compound	space group	method	remark	result
CsInI4	P21/c	r²SCAN+rVV10	-	second-order elastic constant C<sub>44</sub> 3.6 GPa; second-order elastic constant C<sub>55</sub> 4.6 GPa; second-order elastic constant C<sub>66</sub> 3.4 GPa; second-order elastic constant C<sub>15</sub> 3.2 GPa; second-order elastic constant C<sub>25</sub> -0.5 GPa; second-order elastic constant C<sub>35</sub> -2.1 GPa
HgCdSe<sub>2</sub>	Pmn2<sub>1</sub>	r²SCAN+rVV10	-	second-order elastic constant C<sub>44</sub> 20.6 GPa; second-order elastic constant C<sub>55</sub> 20.6 GPa; second-order elastic constant C<sub>66</sub> 7.1 GPa
Ca<sub>2</sub>[B<sub>3</sub>O<sub>3</sub>(OH)<sub>6</sub>](OH)·3H<sub>2</sub>O	P-1	r2SCAN	-	second-order elastic constant C<sub>24</sub> -4.5 GPa; second-order elastic constant C<sub>25</sub> 2.3 GPa; second-order elastic constant C<sub>26</sub> -4.8 GPa; second-order elastic constant C<sub>34</sub> 1.0 GPa; second-order elastic constant C<sub>35</sub> 6.9 GPa; second-order elastic constant C<sub>36</sub> 1.7 GPa
La2Ni9Ga	Cmmm	r2SCAN	-	second-order elastic constant C<sub>44</sub> 53.0 GPa; second-order elastic constant C<sub>55</sub> 76.0 GPa; second-order elastic constant C<sub>66</sub> 44.6 GPa
AuIn2	P21/m	r2SCAN	elastically unstable	second-order elastic constant C<sub>11</sub> 80.8 GPa; second-order elastic constant C<sub>12</sub> 46.7 GPa; second-order elastic constant C<sub>13</sub> 54.5 GPa; second-order elastic constant C<sub>22</sub> 66.2 GPa; second-order elastic constant C<sub>23</sub> 58.0 GPa; second-order elastic constant C<sub>33</sub> 104 GPa
SmAuSb<sub>2</sub>	P4/nmm	r²SCAN+rVV10	-	second-order elastic constant C<sub>11</sub> 131 GPa; second-order elastic constant C<sub>12</sub> 59.7 GPa; second-order elastic constant C<sub>13</sub> 63.2 GPa; second-order elastic constant C<sub>33</sub> 97.4 GPa; second-order elastic constant C<sub>44</sub> 33.0 GPa; second-order elastic constant C<sub>66</sub> 46.4 GPa
FeNiAs<sub>4</sub>	P2/m	r2SCAN	-	second-order elastic constant C<sub>46</sub> 1.3 GPa
PdPt<sub>3</sub>Si<sub>4</sub>	Pm	r2SCAN	-	second-order elastic constant C<sub>11</sub> 282 GPa; second-order elastic constant C<sub>12</sub> 132 GPa; second-order elastic constant C<sub>13</sub> 122 GPa; second-order elastic constant C<sub>22</sub> 240 GPa; second-order elastic constant C<sub>23</sub> 153 GPa; second-order elastic constant C<sub>33</sub> 291 GPa
SrCuScSe<sub>2</sub>S	Cmcm	r2SCAN	-	second-order elastic constant C<sub>44</sub> 27.5 GPa; second-order elastic constant C<sub>55</sub> 36.9 GPa; second-order elastic constant C<sub>66</sub> 45.8 GPa
Ni9RuAl2	P4/mmm	r2SCAN	-	second-order elastic constant C<sub>11</sub> 286 GPa; second-order elastic constant C<sub>12</sub> 161 GPa; second-order elastic constant C<sub>13</sub> 167 GPa; second-order elastic constant C<sub>33</sub> 273 GPa; second-order elastic constant C<sub>44</sub> 142 GPa; second-order elastic constant C<sub>66</sub> 140 GPa
Sr<sub>2</sub>InMoO<sub>6</sub>	P2<sub>1</sub>/c	r²SCAN+U	-	second-order elastic constant C<sub>11</sub> 237 GPa; second-order elastic constant C<sub>12</sub> 120 GPa; second-order elastic constant C<sub>13</sub> 119 GPa; second-order elastic constant C<sub>22</sub> 228 GPa; second-order elastic constant C<sub>23</sub> 103 GPa; second-order elastic constant C<sub>33</sub> 257 GPa
SrCoC	P21/c	r2SCAN	-	second-order elastic constant C<sub>46</sub> -23.2 GPa
ScInMo<sub>2</sub>O<sub>8</sub>	P-3m1	r²SCAN+U	-	second-order elastic constant C<sub>11</sub> 95.0 GPa; second-order elastic constant C<sub>12</sub> 46.8 GPa; second-order elastic constant C<sub>13</sub> 19.1 GPa; second-order elastic constant C<sub>33</sub> 38.3 GPa; second-order elastic constant C<sub>44</sub> 14.2 GPa; second-order elastic constant C<sub>14</sub> -1.8 GPa
Mn<sub>2</sub>Ti<sub>3</sub>Sn(PO<sub>4</sub>)<sub>6</sub>	R3	r²SCAN+U	-	second-order elastic constant C<sub>11</sub> 235 GPa; second-order elastic constant C<sub>12</sub> 111 GPa; second-order elastic constant C<sub>13</sub> 93.3 GPa; second-order elastic constant C<sub>33</sub> 189 GPa; second-order elastic constant C<sub>44</sub> 52.5 GPa; second-order elastic constant C<sub>14</sub> -3.2 GPa
Cd3Al2Si3O12	Ia-3d	r2SCAN	-	second-order elastic constant C<sub>11</sub> 314 GPa; second-order elastic constant C<sub>12</sub> 114 GPa; second-order elastic constant C<sub>44</sub> 88.3 GPa
K<sub>3</sub>Os(SO<sub>2</sub>)(CN)<sub>4</sub>·H<sub>2</sub>O	P-1	r²SCAN+rVV10	-	second-order elastic constant C<sub>44</sub> 13.3 GPa; second-order elastic constant C<sub>55</sub> 17.3 GPa; second-order elastic constant C<sub>66</sub> 11.0 GPa; second-order elastic constant C<sub>14</sub> 2.8 GPa; second-order elastic constant C<sub>15</sub> -2.8 GPa; second-order elastic constant C<sub>16</sub> -2.4 GPa
CaSc<sub>5</sub>S<sub>6</sub>	C2/m	r2SCAN	-	second-order elastic constant C<sub>46</sub> 27.6 GPa
CsYbP<sub>2</sub>O<sub>7</sub>	P2<sub>1</sub>/c	r2SCAN	-	second-order elastic constant C<sub>46</sub> -1.3 GPa
Ni<sub>7</sub>Pt<sub>3</sub>	Pmm2	r2SCAN	-	second-order elastic constant C<sub>44</sub> 134 GPa; second-order elastic constant C<sub>55</sub> 77.3 GPa; second-order elastic constant C<sub>66</sub> 138 GPa
MnN2O2	P21/m	r²SCAN+rVV10	-	second-order elastic constant C<sub>44</sub> 3.1 GPa; second-order elastic constant C<sub>55</sub> 0.6 GPa; second-order elastic constant C<sub>66</sub> 61.4 GPa; second-order elastic constant C<sub>15</sub> -0.2 GPa; second-order elastic constant C<sub>25</sub> 0.1 GPa; second-order elastic constant C<sub>35</sub> 0.0 GPa
Ca<sub>2</sub>CuSb<sub>2</sub>	Cmc2<sub>1</sub>	r²SCAN+rVV10	-	second-order elastic constant C<sub>44</sub> 11.0 GPa; second-order elastic constant C<sub>55</sub> 28.4 GPa; second-order elastic constant C<sub>66</sub> 40.6 GPa
NbNiTe5	Cmcm	r²SCAN+rVV10	-	second-order elastic constant C<sub>44</sub> 3.7 GPa; second-order elastic constant C<sub>55</sub> 39.6 GPa; second-order elastic constant C<sub>66</sub> 11.7 GPa
La<sub>3</sub>SnO<sub>3</sub>	C2/m	r2SCAN	-	second-order elastic constant C<sub>46</sub> 1.1 GPa
C<sub>6</sub>H<sub>14</sub>O<sub>6</sub>	P2<sub>1</sub>	r²SCAN+rVV10	-	second-order elastic constant C<sub>46</sub> 1.8 GPa